* Hf2ZrSeS5, isolated sheet: PET-MAD-S 1.6 (machine-learned potential) ΔE_mix vs. isostructural 2D Hf2ZrS6 and 2D Hf2ZrSe6 0.463 meV atom⁻¹
* Hf4Zr2Se7S5, isolated sheet: RPBE (remark: doubtful: it includes the strain energy of another functional's geometry) ΔE_mix vs. isostructural 2D Hf2ZrS6 and 2D Hf2ZrSe6 -0.876 meV atom⁻¹